When CaPt2Zn3 [P6/mmm] is calculated with r2SCAN meta-GGA, the average volume per atom is 17 Å³ per atom.
We ran r2SCAN meta-GGA on Ni7GeSb2P2 [I4/mmm, no. 139] and found that its per-atom electron population of the occupied Ni(3d) states is 8.9, its occupied Ni 3d band centre relative to EF is -2.41 eV, its per-atom electron population of the occupied Ge(4s) states is 1.5, its occupied Ge 4s band centre relative to EF is -10.07 eV, its per-atom electron population of the occupied Ge(4p) states is 3.2 and its occupied Ge 4p band centre relative to EF is -4.96 eV.